aqueous cleavage of the Ge-O bond of Ge(GeH3)3-OH (a cluster model of germanium) by H2O2 (keeping its O-O bond), plus 3 explicit H2O, etchant conc. 1 M, proceeding associatively by ωB97M-V/SMD//B3LYP-D4 (remark: this method missed its lab check) -> electronic energy of the reactant complex relative to the separated reactants -39.0 kJ/mol, electronic energy of the first transition state relative to the separated reactants (Ge-O forms and 2 H transfers) 45.6 kJ/mol, electronic energy of the intermediate relative to the separated reactants (adduct) 44.5 kJ/mol, electronic energy of the second transition state relative to the separated reactants (Ge-O breaks and 2 H transfers) 45.1 kJ/mol, electronic energy of the product complex relative to the separated reactants -42.4 kJ/mol